Computed values

[r2SCAN meta-GGA] phenakite-type dilithium molybdate: crystal density = 3.07 g/cc, energy relative to competing phases = -61 meV per atom, atomization energy per atom = 5.20 eV atom⁻¹ [experimental value: density = 3.03 g/cm³ (single crystal)]
[DD-r2SCANH] bixbyite-type aluminum oxide: excess of the smallest direct bandgap over the fundamental bandgap at the DD-r2SCANH level = 0.03 eV
[r2SCAN+U] Mg4NbV4P15O48 (P1, triclinic), (11-1) face: surface energy = 0.83 J m⁻²
[r2SCAN meta-GGA] Na2HfTeO6 (P-31c): crystal density = 5.47 g/cc, atomization energy per atom = 4.96 eV atom⁻¹
[r2SCAN meta-GGA] trinickel boride (I-4, tetragonal): magnetization M = 0.00 μ_B/atom
[r2SCAN meta-GGA] Ni3Ga3Pb (P-3m1, trigonal): crystal density = 8.98 g/cc, atomization energy per atom = 3.91 eV atom⁻¹, D(EF) = 0.358 per eV per atom
[r2SCAN meta-GGA] NiRu3 (P63/mmc), (0001) surface, slab: large: DFT-r2SCAN adsorption energy of atomic fluorine = -0.51 eV
[r2SCAN+U, scaled to measurement] KZnZrF7 (Cmcm): Mn²⁺ emission energy (r2SCAN+U) = 2.19 eV
[r2SCAN+rVV10] SrAg2Sn2Cl8 (Pnn2): crystal density = 3.86 g/cc, energy relative to competing phases = 84 meV per atom, atomization energy per atom = 3.34 eV atom⁻¹
[r2SCAN meta-GGA] NiZn3 (Pm-3m, cubic), (211) face, spin-unpolarized: surface energy = 1.32 J m⁻²
[r2SCAN meta-GGA] Na6Hf6Ta15N28 (P-3): enthalpy of formation = -1.24 eV atom⁻¹
[r2SCAN+rVV10] BaGa2Si2Se8 (P422, tetragonal): average volume per atom = 28.9 A^3/atom
[HSE06+D3] Ti6PNS13 (R3): average volume per atom = 19.2 A^3/atom
[r2SCAN meta-GGA] Pr8RhV4O20(AsO4)3 (I-42m, tetragonal): average volume per atom = 14.8 A^3/atom
[r2SCAN meta-GGA] NaAlSi (P4/nmm): magnetization M = 0.00 μ_B/atom
[RPBE] CaNi5Pt42 (P-3m1, trigonal), (0001) face (remark: on the CaPt3 side of (0001), O next to Ca, H to Pt): dissociative adsorption barrier of gas-phase H2O (RPBE) = 0.03 eV, dissociation barrier of adsorbed H2O (RPBE) = 0.57 eV, ETS for H2O dissociation in RPBE = 0.03 eV
[r2SCAN+rVV10] NaSbTe2 (P-3m1, trigonal): enthalpy of formation = -0.53 eV atom⁻¹
[r2SCAN+rVV10] germanium diiodide (Fddd, orthorhombic): shear modulus G = 12 GPa, E-modulus = 29 GPa
[r2SCAN meta-GGA] NaCo3Se3 (P6_3/m, hexagonal): average volume per atom = 18.5 A^3/atom
[DD-r2SCANH] Li4Ca3Si2N6 (C2/m, monoclinic): calculated band-gap energy = 4.31 eV
[r2SCAN meta-GGA] V3WRe5Al (I4/mmm, tetragonal), (001) face: surface energy = 3.40 J m⁻²
[r2SCAN+rVV10] Ca3TeSeS (Imm2, orthorhombic): shear modulus G = 35 GPa, E-modulus = 85 GPa
[r2SCAN meta-GGA] Mg2Pt5Ge (Pbam, orthorhombic): magnetization M = 0.00 μ_B/atom
[r2SCAN meta-GGA] LuZr2As3 (P-3m1): enthalpy of formation = -1.42 eV atom⁻¹
[r2SCAN+rVV10] CaAl12Si4O27 (P-3), (11-22) surface: E_vac − E_CBM (semilocal DFT) = 1.69 eV, semi-local DFT ionization potential (IP) = 8.14 eV
[r2SCAN+rVV10] Cd3AsCl3 (Pnma, orthorhombic): bulk modulus B = 36 GPa
[r2SCAN meta-GGA] MgHg2CdGe2Si2P8 (P1): average volume per atom = 21.7 A^3/atom
[HSE06 hybrid DFT] Ca3Sb2Br6 (R-3m, rhombohedral): calculated minimum direct band gap = 2.17 eV, calculated Eg (with SOC) = 1.77 eV
[HSEsol] Mg27PtSe26 (F-43m, cubic): magnetization M = 0.00 μ_B/atom
[r2SCAN meta-GGA] Zn4In8Se15S (P1, triclinic): crystal density = 5.21 g/cc, energy relative to competing phases = 2 meV per atom, atomization energy per atom = 3.12 eV atom⁻¹
[r2SCAN+rVV10] KPtAsS2 (P2_1, monoclinic), (001) face, against: InP: semi-local DFT ionization potential (IP) = 4.41 eV, E_vac − E_CBM (semilocal DFT) = 2.49 eV
[G₀W₀@r2SCAN] palmierite-type Ba3Nb2O8 (R-3m): quasi-particle gap from single-shot GW = 6.76 eV